Si(111):F with one F per top Si, etch step (*Si)SiF3 → *SiF + SiF2(g) (SiF2 leaving; once the site has reacted with 2 F2), in-plane supercell area: 1.15 nm2
functional: RPBE//r²SCAN+rVV10
remark: r2SCAN+rVV10 missed its lab check on barriers; an adsorbed atom starts beneath the surface; the saddle may be that of another motion
E_act: 1.54 eV
energy barrier of the back reaction from the adsorbed products: 0.39 eV
max_(i<j) (Ej − Ei) along the reaction path, including desorption: 1.68 eV

methylated amorphous SiO₂ as a model for SiOCH, with 2.8 Si–CH₃ nm⁻² and 1.4 OH nm⁻², reaction hexyne → C6H10(CH3)* (in which the surface's Si-C bond parts, with what it took from the surface in brackets; hexyne = 3-hexyne), 1.45 nm² periodic slab model
functional: rev-vdW-DF2//r²SCAN+rVV10
remark: r2SCAN+rVV10 missed its lab check on barriers; one patch of a glass that a learned potential made; the slab may have a lower form
Ea from the adsorbed state: 3.55 eV
apparent barrier (transition state vs. separated reactants): 2.83 eV

bare Mo(110), reaction Ru(EtCp)(NC4H4) → C11H12NRu* + H* (by C-H scission; Ru(EtCp)(NC4H4) = (ethylcyclopentadienyl)(pyrrolyl)ruthenium), 1.12 nm² cell
functional: rev-vdW-DF2//r²SCAN+rVV10
remark: r2SCAN+rVV10 missed its lab check on barriers; the adsorbed molecule has a nearly broken bond
Ea from the adsorbed state: 0.55 eV

amorphous MoO₃ with 4.1 × 10¹⁴ OH/cm² (model of Mo native oxide), reaction Ru(dmbd)(CO)3 → C9H9O3Ru* + H* (by C-H scission; Ru(dmbd)(CO)3 = tricarbonyl(2,3-dimethylbutadiene)ruthenium), 1.46 nm² periodic slab model
functional: optB88-vdW//r²SCAN+rVV10
remark: r2SCAN+rVV10 missed its lab check on barriers; an electron probably moves on adsorption; from a constrained structure, not a true saddle; one patch of a glass that a learned potential made
Ea from the adsorbed state: 1.38 eV

amorphous TiO₂ with 4.1 OH per 100 Å² of surface, reaction C5H7O2* + H* → Hacac at a full inhibitor layer of acetylacetone (enol) (bound by Hacac + OH* → C5H7O2* + H2O; 2.0 per nm²), 1.46 nm² periodic slab model
functional: optB88-vdW//r²SCAN+rVV10
remark: r2SCAN+rVV10 missed its lab check on layers' densities and losses; a higher saddle may lie on the way; one patch of a glass that a learned potential made
ΔE‡: 0.34 eV

hydroxylated monoclinic ZrO2(-111), with 4.5 bridging OH per nm², reaction OH* + aniline → NHPh* + H2O (surface group's replacement), 1.33 nm² cell
functional: r²SCAN+rVV10
remark: not checked against measurements; the barrier may be largely the molecule's release from another site; the product isn't quite the equation's
activation barrier from the adsorbed state: 0.26 eV
apparent activation energy (TS relative to the separated reactants): -1.17 eV
reverse barrier height with respect to the products in their adsorbed state: 0.03 eV
ΔE‡_overall, largest rise from any state to a subsequent one, desorption step included: 1.49 eV

amorphous Al₂O₃ with 7.2 OH per 100 Å² of surface, reaction Mo(MeCp)(CO)2(NO) → Mo(MeCp)(CO)(NO)* + CO (Mo(MeCp)(CO)2(NO) = dicarbonyl(methylcyclopentadienyl)(nitrosyl)molybdenum), 1.11 nm² periodic slab model
functional: rev-vdW-DF2//r²SCAN+rVV10
remark: r2SCAN+rVV10 missed its lab check on barriers; one patch of a glass that a learned potential made; the slab has a lower form
Ea from the adsorbed state: 1.28 eV
apparent barrier (transition state vs. separated reactants): 0.35 eV

4H-polytype SiC(11-20) otherwise covered by H, reaction SiH3* → SiH2* + H* (decomposition of an adsorbed fragment; the group's H moves to a surface C atom that is bonded to its site) at two bonded surface atoms (Si-SiH3 and bare C), 1.07 nm² simulation cell
functional: r²SCAN+rVV10
remark: this method missed its lab check on barriers
E_act: 1.19 eV
barrier for the reverse reaction: 1.75 eV

otherwise bare Si₀.₅Ge₀.₅(001)-2×1 surface, biaxially strained by −2.0% to match the in-plane lattice of Si, reaction H* + H* → H2(g) (recombinative desorption) at neighbouring atoms of two dimers in one row (Ge-H and Ge-H), 2.36 nm² simulation cell
functional: HSE06-D3(BJ)//r²SCAN+rVV10
remark: r2SCAN+rVV10 missed its lab check on barriers; a state with two lone dangling bonds may have a lower, spin-polarized form; one random arrangement of the alloy
E_act: 1.49 eV
reverse barrier height with respect to the products in their adsorbed state: 0.64 eV

silicon-rich amorphous SiN:H network in which H makes up 13% of the atoms (Si₅₂N₅₆H₁₆ cell), reaction Si-N + H2O → Si-OH + H-N of one molecule with one Si-N bond, one representative bond, length 1.75 Å, reacting Si center with 1 H and 3 N neighbors, departing N with 3 Si at 108° and 125° relative to the bond
functional: PBE0-D3(BJ) on r²SCAN+rVV10 geometries
remark: barely checked against measurements; the glass is a bond-switching model; other bonds change too; probably about 0.2 eV too low, to judge by coupled cluster on molecules; the attacked bond doesn't fully break
reaction barrier measured from the molecule's most stable state beside the bond: 1.88 eV

Ru(0001) at full monolayer H* coverage on fcc sites, reaction SiMe3(NMe2) → SiMe3* + NMe2* (SiMe3(NMe2) = (dimethylamino)trimethylsilane), 1.01 nm² periodic slab model
functional: RPBE//r²SCAN+rVV10
remark: r2SCAN+rVV10 missed its lab check on barriers
Ea from the adsorbed state: 2.99 eV
apparent barrier (transition state vs. separated reactants): 3.40 eV

hydroxylated bixbyite In₂O₃(111) with 3.4 bridging OH/nm², reaction O-H* + InCp → O-In* + CpH (first ligand exchange), 1.78 nm² simulation cell
functional: rev-vdW-DF2//r²SCAN+rVV10
remark: r2SCAN+rVV10 missed its lab check on barriers; a higher saddle may lie on the way; a lower path may exist
activation barrier from the adsorbed state: 1.50 eV
apparent activation energy (TS relative to the separated reactants): -0.08 eV
reverse barrier height with respect to the products in their adsorbed state: 0.58 eV

clean GaN(10-10) surface, reaction Al (adatom) + Ga (top layer) → Al (top layer) + Ga (adatom) (an adatom's exchange into the top layer), 1.32 nm² simulation cell
functional: rev-vdW-DF2//r²SCAN+rVV10
remark: not checked against measurements
E_act: 1.03 eV
barrier for the reverse reaction: 2.75 eV

hydrogen-terminated Ge(001)-2×1 surface, reaction H* + H* → H2(g) (recombinative desorption) with one atom from each of two neighbouring top atoms that aren't dimerised (GeH-H and SnH-H), 2.56 nm² simulation cell
functional: rev-vdW-DF2//r²SCAN+rVV10
remark: r2SCAN+rVV10 missed its lab check on barriers; a lower path may exist
E_act: 1.34 eV
reverse barrier height with respect to the products in their adsorbed state: 1.71 eV

a-Si₃N₄ slab terminated by NH₂ (4.3 nm⁻²) and NH (4.3 nm⁻²), reaction Mo(CO)6 → MoC6O6(NH2)* (in which the surface's Si-N bond parts, with what it took from the surface in brackets), 1.16 nm² periodic slab model
functional: r²SCAN+rVV10
remark: this method missed its lab check on barriers; its edge-sharing tetrahedra may be unusually reactive; one patch of a glass that a learned potential made; the slab has a lower form
Ea from the adsorbed state: 1.55 eV
apparent barrier (transition state vs. separated reactants): 1.00 eV

hydroxylated m-HfO₂(-111) with 2.3 terminal and 2.3 bridging OH groups per nm², reaction Ru(chd)(CO)3 → Ru(chd)(CO)2* + CO (neutral ligand's displacement; chd = 1,3-cyclohexadiene), 1.31 nm² simulation cell
functional: rev-vdW-DF2//r²SCAN+rVV10
remark: not checked against measurements
activation barrier from the adsorbed state: 1.28 eV
apparent activation energy (TS relative to the separated reactants): 0.54 eV
reverse barrier height with respect to the products in their adsorbed state: 0.24 eV
ΔE‡_overall, largest rise from any state to a subsequent one, desorption step included: 1.28 eV

clean W(110), reaction CF3C2H4SH → C3H4F3S* + H* (by C-H scission), 1.13 nm² periodic slab model
functional: optB88-vdW//r²SCAN+rVV10
remark: r2SCAN+rVV10 missed its lab check on barriers
Ea from the adsorbed state: 0.75 eV
apparent barrier (transition state vs. separated reactants): -0.92 eV

AlN(0001) with adsorbed H, reaction CH3(g) + H* → CH4(g) (abstraction by a radical) at a surface Al atom, 3/4 ML H, 1.00 nm² supercell
functional: RPBE//r²SCAN+rVV10
remark: r2SCAN+rVV10 missed its lab check on barriers
activation barrier from the adsorbed state: 0.36 eV
apparent activation energy (TS relative to the separated reactants): -0.17 eV
reverse barrier height with respect to the products in their adsorbed state: 0.96 eV
ΔE‡_overall, largest rise from any state to a subsequent one, desorption step included: 0.36 eV